At the r2SCAN+rVV10 level, a bilayer of GaSe-type Ga2SeTe (Te-Ga-Ga-Se from the bottom) on SnSe2 in AbC AbbA stacking (sites lettered from the bottom, anions in capitals, strained to a common lattice) (remark: not checked against measurements; rough, as the gap is nearly or fully closed) shows an interlayer spacing between the facing atomic planes of 3.318 Å, an electrostatic potential step (vacuum above minus below) of -165.7 mV, an interlayer shear mode of rigid layers of 14.4 cm-1, an interlayer breathing mode of rigid layers of 23.6 cm-1 and an electron transfer from the lower layer to the upper of -5.34 ×10¹² cm⁻². According to r²SCAN, an O atom (bonded to 4 Zn at 1.90 to 2.05 Å) in a-In–Ga–Zn–O with cation ratio In:Ga:Zn = 5:1:6 (defect-free, quenched sample 6) (remark: such values missed their lab check; a learned potential made the glass; the sign means little, as η is near 1) has a quadrupole coupling C_Q of ¹⁷O of 3.02 MHz and a field-gradient asymmetry η of 0.94. At the HSE06 on r2SCAN geometries level, an O atom (neighbours Ga at 1.83 Å (which has 3 O), Ga at 1.91 Å (5 O), Zn at 1.98 Å (4 O); 2.83 Å from the defect) at an O vacancy (charge +1; the missing O was bonded to 3 Ga and 1 Zn; nearest metals Ga at 1.7 Å, Ga at 1.9 Å, Ga at 2.3 Å, Zn at 2.4 Å and Ga at 3.1 Å) in amorphous Ga-Zn oxide (Ga:Zn = 1:2) (remark: a learned potential made the glass; this form is never the stable one in HSE06) shows a net s spin on the atom (in its PAW sphere) of 0.005 electrons and a net p spin on the atom (in its PAW sphere) of 0.046 electrons. According to r²SCAN, an In dangling bond (backed by two P and one O) with Si in place of the In near the interface of Al2O3 on In-terminated InP(001) (0.4 Å into the InP from interface 1, the upper cation-terminated (001) face of InP against Al2O3) (remark: one site in one model; the defect moves or rebonds away from this site; the same calculation in HSE06 missed its lab check) has a transition level above valence band of InP (+2/+1) of 0.53 eV. At the ωB97M-V/SMD//B3LYP-D4 with no outer waters level, the aqueous conversion of [Cd(SO4)2(H2O)4]²⁻ (octahedral, singlet, ligand bound by 2 sulfuryl O) to [Cd(SO4)2(H2O)5]²⁻ (pentagonal bipyramidal, singlet, ligand bound by 2 sulfuryl O) (balanced by liquid water; ligand, in any protonation state: sulfate) (remark: not checked against measurements) shows a standard Gibbs energy change at 25 °C of 18.9 kJ/mol. According to detailed balance with unit sticking on optB88-vdW//rev-vdW-DF2, cyclo[CH2CH2CH2CH2CH2CH2CHCH] adsorbed on Al/Cu-terminated θ-CuAl2(101) (remark: the same calculation in rev-vdW-DF2 missed its lab check on binding energies) has a log10 of the desorption rate constant in s⁻¹ (200 °C) of 9.3, a log10 of the desorption rate constant in s⁻¹ (300 °C) of 10.6 and a log10 of the desorption rate constant in s⁻¹ (400 °C) of 11.4. At the transition-state theory on RPBE with PBEsol's prefactor level, an isolated Al adatom on Al(111) with in-surface Mo at a concentration of 1/4 ML (remark: not checked against measurements; the added element's arrangement is assumed) shows a rate per path of hopping in the easiest direction (25 °C) of 60000 s⁻¹, a rate per path of hopping in the easiest direction (100 °C) of 2.2e+06 s⁻¹, a rate per path of hopping in the easiest direction (250 °C) of 1.3e+08 s⁻¹ and a rate per path of hopping in the easiest direction (400 °C) of 1.2e+09 s⁻¹. According to DD-RSH-CAM, O on Se's site in MgZn7Se8 (space group F-43m) (an ordered alloy, on the 16e site with 3 Zn + 1 Mg neighbours at a mean 2.47 Å) has an only stable charge of 0.00 e.